Pb₄HfZrSn₂O₁₂ (Amm2, no. 38); DFT-r2SCAN; calculated band gap Eg: 2.8 eV
K2Na2OI2 (I4/mmm); optB88-vdW; calculated band gap Eg: 1.5 eV